compound & symmetry & theory & remark & calculated energy band gap [eV] \\
\hline
Sr$_{5}$Ca$_{2}$ & C2/c, no. 15 & DFT-r2SCAN & - & 0.00 \\
Co$_{2}$Nb$_{2}$O$_{7}$ & C2/m, no. 12 & DFT-HSE06 & - & 3.77 \\
Y5ScSe6 & C2/m & DFT-HSE06 & - & 0.00 \\
MnGa$_{2}$F$_{6}$ & C2/c, no. 15 & DFT-HSE06 & - & 5.38 \\
Ba$_{6}$Nb$_{5}$S$_{17}$ & P1, no. 1 & r2SCAN+rVV10 & - & 0.15 \\
Eu(HF)(BF$_{4}$)$_{2}$F & P2$_{1}$/m, no. 11 & DFT-HSE06 & - & 4.61 \\
CdUO$_{4}$ & Cmmm, no. 65 & DFT-HSE06 & - & 3.86 \\
LiAgPuF$_{6}$ & P$\bar{3}$1c, no. 163 & DFT-HSE06 & - & 3.09 \\
C$_{13}$H$_{14}$O$_{5}$ & P2$_{1}$, no. 4 & r2SCAN+rVV10 & - & 4.50 \\
C$_{9}$H$_{6}$N$_{2}$O$_{5}$ & P$\bar{1}$, no. 2 & DFT-HSE06 & - & 2.92 \\
Cs$_{3}$Pm$_{2}$SmTe$_{6}$ & C2/m, no. 12 & DFT-HSE06 & 4f levels left out & 1.87 \\
Nd(NO3)3·6H2O & P-1 & DFT-HSE06 & 4f levels left out & 5.37 \\